DFT results

1. amorphous In-Ga oxide (In:Ga = 1:1), O atom (bonded to 2 In and 2 Ga; to 1 In and 2 Ga without the defect; 3.51 Å from the defect) at an O vacancy holding two H (charge +2; as one H on metal and a hydroxyl; the missing O was bonded to 1 In and 2 Ga; nearest metals Ga at 1.8 Å, Ga at 1.9 Å, In at 2.4 Å, Ga at 3.4 Å and In at 3.8 Å): DFT-r2SCAN (remark: such values missed their lab check; a learned potential made the glass) ¹⁷O quadrupolar coupling constant C_Q -2.92 MHz, asymmetry parameter of the nuclear quadrupole interaction 0.88